First-principles data

crystal & functional & direction-averaged hole mass m$_h$ (harmonic mean) [m0] \\
\hline
2H-AlP & PBE & 0.434 \\